First-principles data

With PBEsol on r²SCAN geometries, we obtain for amorphous InGaZnO4 with one added Cs atom (q = +1 e, averaged over the simulation cells) (remark: not checked against measurements; a learned potential made the glass; a lower path may be missing) an activation barrier for moving 10 Å from the ground-state site of 3.54 eV.
Calculations on amorphous GeO2 with one added Mo atom (q = +1 e, averaged over the simulation cells) with HSE06 on r²SCAN geometries (remark: not checked against measurements; a learned potential made the glass; charge or spin leaves the guest in some cells; an electronic state is unsure; a lower path may be missing) yield an activation barrier for moving 10 Å from the ground-state site of 4.86 eV.
Calculations on amorphous HfSiO4 with one added Rh atom (q = 0 e, averaged over the simulation cells) with PBEsol on r²SCAN geometries (remark: not checked against measurements; a learned potential made the glass; a lower path may be missing) yield an activation barrier for moving 10 Å from the ground-state site of 1.41 eV.
With r²SCAN+rVV10 on r²SCAN geometries, we obtain for amorphous Ta3N5 with one added Li atom (q = +1 e, averaged over the simulation cells) (remark: not checked against measurements; a learned potential made the glass; a lower path may be missing) an activation barrier for moving 10 Å from the ground-state site of 2.15 eV.
With HSE06 on r²SCAN geometries, we obtain for an isolated K atom dissolved in borosilicate glass (B/Si = 4/15) (q = +1 e, averaged over the simulation cells) (remark: not checked against measurements; the glass is a bond-switching model; a lower path may be missing) an activation barrier for moving 10 Å from the ground-state site of 0.85 eV.
Calculations on an extra Cu atom in densified amorphous SiO2 (q = 0 e, averaged over the simulation cells) with PBEsol on r²SCAN geometries (remark: not checked against measurements; the glass is a bond-switching model) yield an activation barrier for moving 10 Å from the ground-state site of 0.77 eV.
With PBEsol on r²SCAN geometries, we obtain for an extra K atom in borophosphosilicate glass with three B and two P to 14 Si (charge +1, mean over cells) (remark: not checked against measurements; the glass is a bond-switching model) an activation barrier for moving 10 Å from the ground-state site of 1.87 eV.
Calculations on an interstitial Li atom in organosilicate glass (SiCOH) with a single methyl group per Si (q = +1 e, averaged over the simulation cells) with r2SCAN (remark: not checked against measurements; the glass is a bond-switching model) yield an activation barrier for moving 10 Å from the ground-state site of 0.91 eV.
With HSE06 on r²SCAN geometries, we obtain for amorphous Si2N2O with one added Na atom (q = +1 e, averaged over the simulation cells) (remark: not checked against measurements; a learned potential made the glass; the guest binds to a flaw of the glass in some cells) an activation barrier for moving 10 Å from the ground-state site of 2.45 eV.
With HSE06 on r²SCAN geometries, we obtain for amorphous SiO2 with one added Mo atom (q = 0 e, averaged over the simulation cells) (remark: not checked against measurements; a learned potential made the glass; an electronic state is unsure) an activation barrier for moving 10 Å from the ground-state site of 2.32 eV.
With HSE06 on r²SCAN geometries, we obtain for amorphous InGaZnO4 with one added La atom (q = +3 e, averaged over the simulation cells) (remark: not checked against measurements; a learned potential made the glass; a lower path may be missing) an activation barrier for moving 10 Å from the ground-state site of 3.79 eV.
Calculations on an extra Na atom in hydrogenated amorphous silicon carbonitride (SiCN:H) with 21% H (charge +1, mean over cells) with r²SCAN+rVV10 on r²SCAN geometries (remark: not checked against measurements; the glass is a bond-switching model; the guest binds to a flaw of the glass in some cells) yield an activation barrier for moving 10 Å from the ground-state site of 1.68 eV.
With HSE06 on r²SCAN geometries, we obtain for an interstitial Ru solute atom in hydrogenated amorphous silicon carbonitride SiCN:H (39% H) (q = 0 e, averaged over the simulation cells) (remark: not checked against measurements; the glass is a bond-switching model; an electronic state is unsure; a saddle is unconfirmed; a lower path may be missing) an activation barrier for moving 10 Å from the ground-state site of 3.43 eV.
With r2SCAN, we obtain for amorphous Si2N2O with one added Co atom (q = +1 e, averaged over the simulation cells) (remark: not checked against measurements; a learned potential made the glass; the guest binds to a flaw of the glass in some cells) an activation barrier for moving 10 Å from the ground-state site of 1.61 eV.
With PBEsol on r²SCAN geometries, we obtain for an extra Sc atom in amorphous Si3N4 (charge +1, mean over cells) (remark: not checked against measurements; a learned potential made the glass; the guest binds to a flaw of the glass in some cells; a lower path may be missing) an activation barrier for moving 10 Å from the ground-state site of 4.26 eV.
Calculations on an extra La atom in amorphous SiOₓ with x = 1.5 (charge +1, mean over cells) with r²SCAN+rVV10 on r²SCAN geometries (remark: not checked against measurements; the glass is a bond-switching model; may be too low, as a lower state was found) yield an activation barrier for moving 10 Å from the ground-state site of 1.96 eV.